Computed values

| formula | space group | case | theory | remark | result |
|---|---|---|---|---|---|
| pristine TiN(100) | - | reaction [C6H6N]* + Zr(NMe2)4 → NMe2* + [C6H6N]Zr(NMe2)3 (Zr(NMe2)4 = tetrakis(dimethylamido)zirconium) at a full inhibitor layer of aniline (bound by aniline → C6H6N* + ½ H2; 4.5 per nm²), 1.78 nm² cell | rev-vdW-DF2//r2SCAN+rVV10 | not checked against measurements; from a constrained structure, not a true saddle | energy of the transition state with respect to the separated reactants 3.85 eV |
| aqueous-phase complexation of [TiCl5(H2O)]⁻ with Cl⁻ yielding [TiCl6]²⁻ and H2O | - | - | ωB97M-V/SMD//B3LYP-D4 with no outer waters | this method missed its lab check; the method's mean absolute error on like measurements is 8.1 log units | decadic logarithm of the complexation constant at 25 °C 2.0; ΔrG° at 25 °C -11.7 kJ/mol |
| aqueous cleavage of the Si-H bond of Si(SiH3)(CH3)(OH)-H (a cluster model of silicon with carbon) by F⁻ | - | 3 further explicit waters, etchant at 1 mol/L, associative path | ωB97M-V/SMD//B3LYP-D4 | this method missed its lab check; the change with temperature is unreliable | ΔG‡(80 °C, largest rise from reactants or any earlier minimum) 94.1 kJ/mol; log₁₀(k_TST/s⁻¹) per bond (80 °C, [etchant] = 1 M) -1.1 |
| reaction Al(N(CH3)2)2* → Al(N(CH3)2)* + N(CH3)2* on Al-terminated RuAl(100) | - | - | harmonic transition-state theory on r2SCAN+rVV10//rev-vdW-DF2 | the same calculation in rev-vdW-DF2 missed its lab check on barriers | log10 of the forward rate constant in s⁻¹ at 200 °C 1.3; log10 of the forward rate constant in s⁻¹ at 300 °C 3.4; log10 of the forward rate constant in s⁻¹ at 400 °C 4.9; log10 of the reverse rate constant in s⁻¹ at 300 °C, per site at unit coverages 9.7 |
| CH2CCH2 adsorbed on Ni-terminated δ-Ni2Si(100) (axes b < a < c) | - | - | detailed balance with unit sticking on RPBE//rev-vdW-DF2 | the same calculation in rev-vdW-DF2 missed its lab check on binding energies | log10 k_des (s⁻¹) at 200 °C 8.6; log10 k_des (s⁻¹) at 300 °C 10.1; log10 k_des (s⁻¹) at 400 °C 11.1 |
| amorphous TiO2 with 4.1 OH per nm² | - | tricarbonyl(trimethylenemethane)ruthenium adsorbed on a full inhibitor layer of (dimethylamino)trimethylsilane (bound by SiMe3(NMe2) + H* → SiC3H9* + C2H7N; 3.4 per nm²), less one molecule per cell,, 1.46 nm² cell | r2SCAN+rVV10 | one patch of a glass that a learned potential made | shortest adsorbate–surface Ru–H distance (Ru of the adsorbate, H of the surface) 2.89 Å; vertical position of the precursor's Ru atom relative to the topmost non-hydrogen atom of the unperturbed layer, positive above 0.5 Å; q_Bader of the adsorbed molecule 0.01 e |
| a-Al2O3 with 7.2 F atoms/nm² | - | etch step *AlF2 + HCl(g) → *AlF2-Cl + H (on 1 O) (HCl splitting its H-Cl bond), at a site with one Al that starts bonded to F at 1.65, F at 1.72, O at 1.79 and O at 1.82 Å, 1.11 nm² cell | HSE06-D3(BJ)//r2SCAN+rVV10 | not checked against measurements; one patch of a glass that a learned potential made; one site of one small amorphous model; the surface is metastable, as it has a lower form | reactant adsorption energy (negative if bound) -0.67 eV; ΔE (separated reactants → product) -0.23 eV |
| beta-gallium sesquioxide | C2/m | Sc–vacancy pair moving on the Ga sublattice, path: the lowest for long-range travel along one line, charge -3 | r2SCAN | depends on the cell's size; a rival form or path lies close; not checked against measurements | diffusion barrier at -1.5% volume change under isotropic (hydrostatic) strain 1.987 eV; diffusion barrier at +1.5% volume change under isotropic (hydrostatic) strain 1.853 eV; migration barrier Em (ε_biaxial = -2%, (001) plane) 1.733 eV; migration barrier Em (ε_biaxial = +2%, (001) plane) 2.037 eV; hopping barrier at ε = -1% under uniaxial stress σ ∥ [100] 1.833 eV; hopping barrier at ε = +1% under uniaxial stress σ ∥ [100] 2.007 eV |